First-principles data

Q: What does DFT (LDA) give for Ga4NAs3 (#38)?
A: The near-Fermi-level density of states (DOS, window half-width ≈ 0.4 eV) is 0.146 states/eV per atom.